Ta<sub>6</sub>V<sub>7</sub> [No. 166], interstitial Br / r2SCAN / Br–host binding energy for a single guest atom: -3.66 eV / relaxation volume Ω<sub>rel</sub> of an interstitial bromine atom: 23.4 Å3 / M<sub>tot</sub>(host cell + one Br atom) − M<sub>tot</sub>(host cell): 0.00 Bohr magnetons